Computed values

Si (Fd-3m) doped with 1.85 at.% substitutional B (9.2×10²⁰ cm⁻³), neutral dopants in a periodic supercell, undoped r2SCAN lattice parameters, without SOC; TASK on r²SCAN geometries (remark: the same calculation in HSE06 missed its lab check); computed dopant-induced band-gap change ΔE_g between host-derived band edges -0.020 eV
P21/c Hf0.5Zr0.5O2, polar-phase (111) in-plane lattice, ε_∥ = -1%, this phase in its lowest-energy epitaxial orientation, single quasirandom Hf16Zr16O64 supercell; r2SCAN (remark: not checked against measurements; the monoclinic phase is strongly distorted); energy relative to the polar orthorhombic Pca2_1 film 11.8 meV per formula unit
Ru(EtCp)2 adsorbed on Ru(0001) precovered with 3.8 NH per nm², in-plane cell area 1.59 nm²; rev-vdW-DF2 (remark: this method missed its lab check on clean surfaces); adsorbate binding energy (negative = attractive) -0.97 eV; shift in adsorption energy vs. the clean surface (positive if weaker) 0.49 eV
polar Pca2₁ phase of HfO2 with 37.5 cat.% Ce, zero external stress, one Hf20Ce12O64 SQS supercell, one domain, index 1 for the long axis and 3 for the polar axis, pointing along P relative to fluorite; r²SCAN+rVV10 (remark: not checked against measurements; the polar phase is strongly distorted); piezoelectric stress constant e31 2.86 C m⁻²; piezoelectric stress constant e32 1.69 C m⁻²; piezoelectric stress constant e15 0.11 C m⁻²; piezoelectric stress constant e24 0.78 C m⁻²